First-principles data

* isolated TiO₂(110) slab of 4 cation planes built from the α-PbO₂-like Pbcn phase, orientation given for a 4.5 × 5.5 × 4.9 Å bulk cell, each surface carrying 2 adsorbed H₂O per 35 Å²: LDA on r2SCAN+rVV10 geometries (remark: not checked against measurements; these methods wrongly put other TiO2 phases below rutile) ΔE vs. bulk rutile (P42/mnm) + free H₂O at 0 K -138.3 meV per cation, energy of the parent bulk crystal relative to bulk rutile (P42/mnm) -28.2 meV per cation
* a free-standing (001) film of 10 cation layers cut from rutile (P42/mnm) GeO2, 2×2 cell, with 8 H2O taken up on each face per 78 Å² cell: LDA on r2SCAN+rVV10 geometries (remark: not checked against measurements) ΔE vs. bulk rutile (P42/mnm) + free H₂O at 0 K -262.2 meV per cation